First-principles data

## tin monoxide, atomically thin sheet, +2.4% uniaxial strain along a shortest lattice vector
PBE results
remark: doubtful
mean electron mass: 1.01 electron masses

## GaAlN₂ [Pmn2₁], +3% biaxial strain in the (100) plane, other dimensions held
PBEsol results
mean distance to the nearest neighbour: 1.940 Å
shortest distance from N to its first shell of neighbours: 1.929 Å
longest distance from N to its first shell of neighbours: 2.002 Å

## KLiBr₃ [R3c], on the lattice of KAgBr3
revPBE+D3(BJ) results
density of states within about 0.2 eV of the Fermi level: 1.464 states/eV per atom

## ScTaB4 [Pmmm]
PET-OMAD-S (machine-learned potential) results
lowest optical phonon at the zone centre (negative if imaginary): 233.0 cm⁻¹

## TiNbSi₂ [R3̄m]
PET-MAD-S 1.6 (machine-learned potential) results
bulk modulus: 133 GPa

## CaHfNi₂C₂ [P4̄m2], -2% biaxial strain in the (001) plane
PET-OMat-S (machine-learned potential) results
energy relative to the unstrained cell: 13.06 meV/atom
mean in-plane stress, positive in tension: -7.354 GPa

## CaTlFeF₆ [P3̄1c]
PBE+U results
energy of formation: -3.0 eV per atom

## Sn₂LaNbO₆ [C2/m]
PBE results
energy of formation: -2.2 eV per atom

## Cr2AlB2 [Cmmm]
SCAN results
remark: doubtful: it includes the strain energy of another functional's geometry
energy of formation: -0.4 eV per atom

## Ti₂CrN₃ [P3̄m1], +2.25% shear strain between [1-100] and [0001]
r2SCAN results
net moment: 0.4 μB per atom

## Fe₃CoB₄ [C222₁]
PBEsol results
energy of formation: -0.4 eV per atom

## Pb₂TiSnO₆ [P4/mmm]
PBE results
calculated band gap: 1.9 eV

## PtCrO₂ [C2/m], +2.4% uniaxial strain along [001]
LDA results
net moment: 0.0 μB per atom

## HfTaSe₄ [P3̄m1], +1.2% shear strain between [11-20] and [0001]
rev-vdW-DF2 results
density of states within about 0.2 eV of the Fermi level: 0.399 states/eV per atom
energy relative to the unstrained cell: 0.174 meV/atom
shear stress: 0.194 GPa

## SnSi₆C₇ [R3m], +3% uniaxial strain along [1-100], other dimensions held
PBEsol results
mean distance to the nearest neighbour: 1.905 Å
shortest distance from C to its first shell of neighbours: 1.851 Å
longest distance from C to its first shell of neighbours: 2.059 Å

## Li₂TaNbO₆ [R3], R3 order with 40% unlike pairs
LDA results
energy relative to the R3 order with 70% unlike pairs: 122.6 meV/atom